hexagonal BN, Al–Si complex (Al<sub>B</sub>–Si<sub>B</sub>), at the measured lattice, charge -1, atom: Si with 3 N at 1.72 to 1.76 Å and 1 B at 2.13 Å, part of the defect by r2SCAN ΔSCF (remark: such values missed their lab check; the frozen core may make Si's shifts 10 to 20% too large) => Si 2p core-level shift with respect to Si_B in the +1 charge state -3.71 eV, initial-state contribution to the Si 2p core-level shift relative to substitutional Si on the B site in charge state +1 -3.47 eV, core-hole screening contribution to the Si 2p binding-energy shift with respect to substitutional Si_B with charge +1 -0.24 eV
zinc blende GaAs, Ga–Si complex (Ga<sub>As</sub>–Si<sub>As</sub>), defect charge of -1 by DFT-r2SCAN (remark: such values missed their lab check, which had only other elements; one k-point can split like atoms by about 0.3 eV) => Ga 2p E<sub>B</sub>(defective) − E<sub>B</sub>(pristine) in the initial-state picture for an atom 1.7 Å from the defect centre -0.20 eV, Ga 2p E<sub>B</sub>(defective) − E<sub>B</sub>(pristine) in the initial-state picture for an atom 2.0 Å from the defect centre -1.13 eV, Ga 2p binding-energy shift from the defect-free crystal in the initial-state approximation (average of 2 atoms 3.0 Å from the defect center) -0.88 eV, Ga 2p binding-energy shift from the defect-free crystal in the initial-state approximation (average of 2 atoms 3.1 Å from the defect center) -0.64 eV, Ga 2p E<sub>B</sub>(defective) − E<sub>B</sub>(pristine) in the initial-state picture for an atom 4.1 Å from the defect centre -0.64 eV, Ga 2p E<sub>B</sub>(defective) − E<sub>B</sub>(pristine) in the initial-state picture for an atom 4.2 Å from the defect centre -0.31 eV
O interstitial near the amorphous Al<sub>2</sub>O<sub>3</sub>/amorphous In<sub>3</sub>GaZn<sub>2</sub>O<sub>8</sub> interface, 2.9 Å into the amorphous Al2O3 from interface 2, bonded to 2 Al + 1 In at charge +2, bonded to 2 Al + 1 Zn at charge -2, Fermi level at the VBM of amorphous In3GaZn2O8, against O2 molecules by DFT-HSE06 (remark: one site in one model; the defect moves or rebonds away from this site; not checked against measurements) => E<sub>f</sub> (q = +1) 0.24 eV, E<sub>f</sub> (q = 0) 1.16 eV
In-Zn-O in the amorphous phase (In:Zn at. ratio 1:1), Zn atom (bonded to 4 O; 2.97 Å from the defect) at an O vacancy with one H 4.6 Å away (charge -1; as H on metal; the missing O was bonded to 3 In and 1 Zn; the metals nearest to the vacant site are In at 1.7 Å, In at 2.3 Å, In at 2.5 Å, In at 2.5 Å and Zn at 3.5 Å) by DFT-r2SCAN (remark: such values missed their lab check; a learned potential made the glass; it may ionize in a larger cell; metals trap two of the electrons, and in HSE06 such forms are almost never as stable as charge +1; the sign means little, as η is near 1) => zinc-67 quadrupolar coupling C_Q 15.5 MHz, electric field gradient asymmetry parameter 1
amorphous Ga<sub>2</sub>O<sub>3</sub>, O atom (bonded to 3 Ga; 2.70 Å from the defect) (the higher in coupling of 2 such) at interstitial H (charge -1; as H on metal; nearest metals Ga at 1.6 Å, Ga at 2.0 Å, Ga at 2.7 Å, Ga at 2.9 Å and Ga at 2.9 Å) by LAK on r2SCAN geometries (remark: such values missed their lab check; a learned potential made the glass; usually not the lowest form at this charge) => NQCC C_Q for ¹⁷O 5.21 MHz
Ga-Zn-O in the amorphous phase (Ga:Zn at. ratio 1:2), Zn atom (bonded to 5 O; to 4 O without the defect; 2.41 Å from the defect) at an O vacancy holding two H (charge +2; as one H on metal and a hydroxyl; the missing O was bonded to 4 Zn; nearest metals Zn at 1.8 Å, Zn at 1.9 Å, Zn at 2.1 Å, Zn at 2.4 Å and Zn at 3.4 Å) by HSE06 on r2SCAN geometries (remark: such values missed their lab check; a learned potential made the glass) => zinc-67 quadrupolar coupling C_Q -15.9 MHz
reaction Ni(EtCp)2* → Ni(EtCp)* + (EtCp)* on Ni/Si-terminated NiSi(111) precovered with 1.3 (EtCp) per nm², 1.54 nm² surface supercell by rev-vdW-DF2 (remark: this method missed its lab check on clean surfaces' barriers; DFT didn't follow the whole path; the clean surface's cell may differ in width; the clean surface's value is doubtful) => coverage-induced shift of the transition-state energy from its clean-surface value, both relative to the gas phase 0.70 eV
O dangling bond (one Si back-bond) near the a-SiO<sub>2</sub>/1L-MoS<sub>2</sub> interface, distance from interface 2 into the amorphous SiO<sub>2</sub>: 3.4 Å by HSE06+D3(BJ) (remark: one site in one model; shallow levels aren't counted) => stable defect charge at E<sub>F</sub> = E<sub>V</sub> of 1L-MoS<sub>2</sub> 0.00 e, energetically favored charge state for a Fermi energy at the bottom of the conduction band of single-layer MoS<sub>2</sub> -1 e
α-Al<sub>2</sub>O<sub>3</sub>, As replacing Al, total magnetic moment 1 μB for q = -3 and 0 μB for q = -4, metastable configuration at q = -3 by DFT-HSE06 (remark: one charge is never the lowest (negative U); an unsure charge correction) => (4−/3−) defect level above the top of the valence band 6.67 eV, (4−/3−) defect level below the bottom of the conduction band 1.44 eV
amorphous In-Ga-Zn oxide (In:Ga:Zn = 3:2:1), Ga atom (bonded to 4 O; 3.88 Å from the defect) at interstitial H (charge -1; as H on metal; nearest metals In at 1.8 Å, In at 2.2 Å, Zn at 2.8 Å, In at 3.2 Å and Ga at 3.4 Å) by HSE06 on r2SCAN geometries (remark: such values missed their lab check; a learned potential made the glass; usually not the lowest form at this charge) => ⁷¹Ga quadrupolar coupling constant C_Q -16.5 MHz
gas-phase dissociative electron attachment e⁻ + LaEt2(OH) → LaEt2⁻ (rearranged) + OH by B2GP-PLYP-D3(BJ)//ωB97X-D3(BJ) (remark: not checked against measurements) => minimum energy thermochemically required for the reaction at 0 K 4.76 eV
breaking of the Ga-N bond in a cluster model of GaN, GaCl<sub>2</sub>(H<sub>2</sub>O)-NHGa(OH)<sub>2</sub>(H<sub>2</sub>O), on reaction with OH⁻ in the aqueous phase, 1 M etchant, +3 explicit H2O, hydrolytic cleavage by ωB97M-V/SMD//B3LYP-D4 (remark: this method missed its lab check; the change with temperature is unreliable; the metal has fewer neighbors than in many solids, so may react far more easily than its film; the metal may hold too few waters; ωB97M-V's barriers on metals are below measured ones; forms with a further bridge, which can be much lower, were left out) => Gibbs free energy barrier at 80 °C (largest rise from the reactants or any preceding minimum) 60.0 kJ/mol, log10 of the Eyring rate constant per bond (s⁻¹) at 80 °C and 1 M etchant 4.0